Simulation summary

| Formula | Space group | System | Method | Remark | Result |
|---|---|---|---|---|---|
| TiMo | Pmma, no. 51 | 2 + 2 superlattice | GGA-PBEsol | - | density of states within about 0.4 eV of the Fermi energy 1.303 states/eV per atom |
| LaCuHgAu | C2/m, no. 12 | 2 + 2 superlattice | r²SCAN | - | density of states within about 0.4 eV of the Fermi energy 0.544 states/eV per atom |
| Heusler VRu2Si | - | - | r²SCAN | not the ground state | density of states within about 0.4 eV of the Fermi energy 0.567 states/eV per atom; spin polarisation near the Fermi level 89.49 %; maximum local spin moment 1.045 μ_B |
| Sr4NiCo3 | Pmm2 | - | BEEF-vdW | - | density of states within about 0.4 eV of the Fermi energy 1.014 states/eV per atom; spin polarisation near the Fermi level -48.14 %; maximum local spin moment 1.046 μ_B |
| MoW | P4/nmm, no. 129 | 4 + 4 superlattice | TPSS | - | density of states within about 0.4 eV of the Fermi energy 0.577 states/eV per atom |
| RhPt2AlGa | Cmmm, no. 65 | 2 + 2 superlattice | GGA-PBEsol | doubtful: the k-mesh, or the interpolation on it, may be too coarse | density of states within about 0.4 eV of the Fermi energy 0.288 states/eV per atom |
| Cr4BC | P4/mbm, no. 127 | 2 + 2 superlattice | HSE | - | density of states within about 0.4 eV of the Fermi energy 0.511 states/eV per atom |
| VNiGe | P-6m2, no. 187 | - | WC | - | density of states within about 0.4 eV of the Fermi energy 1.060 states/eV per atom |
| ZrGe | Pnma | - | optB88-vdW | - | density of states within about 0.4 eV of the Fermi energy 0.328 states/eV per atom |
| CuPtCo2O4 | P2/m | 1 + 1 superlattice | GGA-PBEsol | - | density of states within about 0.4 eV of the Fermi energy 0.435 states/eV per atom |
| AgAuIn2 | P21/c | 2 + 2 superlattice | GGA-PBEsol | - | density of states within about 0.4 eV of the Fermi energy 0.323 states/eV per atom |
| Sc2Ag2Cu2InGa | P-4m2, no. 115 | 3 + 3 superlattice | v2-sregTM | - | density of states within about 0.4 eV of the Fermi energy 0.368 states/eV per atom |
| HfTiAg2 | Pmm2 | 3 + 3 superlattice | LDA | - | density of states within about 0.4 eV of the Fermi energy 0.600 states/eV per atom |
| AgCu | R-3m | - | GGA-PBEsol | - | density of states within about 0.4 eV of the Fermi energy 0.285 states/eV per atom |
| Y2RuZnB | P4/mmm | - | r²SCAN | - | density of states within about 0.4 eV of the Fermi energy 0.519 states/eV per atom |
| NbRuCoAl | F-43m, no. 216 | - | r²SCAN | - | density of states within about 0.4 eV of the Fermi energy 0.393 states/eV per atom; spin polarisation near the Fermi level 92.01 %; maximum local spin moment 1.194 μ_B |
| Zn2GaMg | C2/m | - | r2SCAN-L | - | density of states within about 0.4 eV of the Fermi energy 0.318 states/eV per atom |
| Ag2CuNi | Cmmm, no. 65 | 1 + 1 superlattice | HSE | - | density of states within about 0.4 eV of the Fermi energy 0.273 states/eV per atom |
| SrMg3Ag2 | P6/mmm, no. 191 | - | LAK | - | density of states within about 0.4 eV of the Fermi energy 0.504 states/eV per atom |
| Mn4BC | P4/mcc | 1 + 1 superlattice | vdW-DF-cx | - | density of states within about 0.4 eV of the Fermi energy 1.103 states/eV per atom |
| YSiGe | P6/mmm, no. 191 | 3 + 3 superlattice | mBEEF | doubtful | density of states within about 0.4 eV of the Fermi energy 0.500 states/eV per atom |
| Y2FeAg | P4/mmm | - | GGA-PBEsol | - | density of states within about 0.4 eV of the Fermi energy 0.750 states/eV per atom; maximum local spin moment 0.000 μ_B |
| Nb4C3 | R-3m, no. 166 | - | GGA-PBEsol | - | density of states within about 0.4 eV of the Fermi energy 0.350 states/eV per atom |
| Sc2GeTe | R-3m, no. 166 | - | r²SCAN | - | density of states within about 0.4 eV of the Fermi energy 0.168 states/eV per atom |
| Sr3Pb3Sn2O2 | R-3m, no. 166 | 1 + 1 superlattice | WC | - | density of states within about 0.4 eV of the Fermi energy 0.318 states/eV per atom |
| AlInB4 | Pmma | 2 + 2 superlattice | LDA (VWN) | - | density of states within about 0.4 eV of the Fermi energy 0.165 states/eV per atom |
| Zr4S5Se2Te | P3m1, no. 156 | - | r2SCAN+D3(BJ) | - | density of states within about 0.4 eV of the Fermi energy 0.239 states/eV per atom |
| Ta2Mo3W3 | Pmmm, no. 47 | 1 + 1 superlattice | LDA | - | density of states within about 0.4 eV of the Fermi energy 0.460 states/eV per atom |
| BaSr2CaIr4 | Pm, no. 6 | 1 + 1 superlattice | LAK | - | density of states within about 0.4 eV of the Fermi energy 0.496 states/eV per atom |
| Rh2AlIn | Fm-3m, no. 225 | 1 + 1 superlattice | GGA-PBEsol | - | density of states within about 0.4 eV of the Fermi energy 0.457 states/eV per atom |
| WRh | Pmma, no. 51 | - | WC | - | density of states within about 0.4 eV of the Fermi energy 0.748 states/eV per atom |
| MnCoNi2 | P4/mmm, no. 123 | - | WC | - | density of states within about 0.4 eV of the Fermi energy 1.356 states/eV per atom; spin polarisation near the Fermi level 22.54 %; maximum local spin moment 2.516 μ_B |